Computed values

monoclinic ordered Ge$_{0.5}$Si$_{0.5}$O$_2$ (C2, #5), (001)-plane biaxial strain: +1.5%, cell clamped out of plane / PBE / electron effective mass: 0.59 m_e